DFT results

When MgCd2Hg2Se5(100) surface (I-4m2) (thickness t = 8.6 Å) is calculated with HSE06 hybrid DFT, the calculated energy gap is 1.76 eV.
We ran r2SCAN meta-GGA on RbHgF2Br(110) surface (P21/m) (thickness t = 3.9 Å) and found that its surface energy γ is 0.15 J/m2.